Calculated properties

Compound & Space group & Theory & Result \\
\hline
LaYZnAl & F4̄3m, #216 & r2SCAN & avg. Bader charge (La) 1.08 e; avg. Bader charge (Y) 1.45 e; avg. Bader charge (Zn) -1.01 e; avg. Bader charge (Al) -1.51 e \\
Sc₅SbAs₄ & I4/m, #87 & r2SCAN & avg. Bader charge (Sc) 1.66 e; avg. Bader charge (Sb) -1.51 e; avg. Bader charge (As) -1.69 e \\
Hf₂TiCu & P4/mmm, #123 & r2SCAN & avg. Bader charge (Hf) 0.30 e; avg. Bader charge (Ti) 0.59 e; avg. Bader charge (Cu) -1.19 e \\
SrIrGa₂ & Pmmn, #59 & r2SCAN & avg. Bader charge (Sr) 1.37 e; avg. Bader charge (Ir) -1.65 e; avg. Bader charge (Ga) 0.14 e \\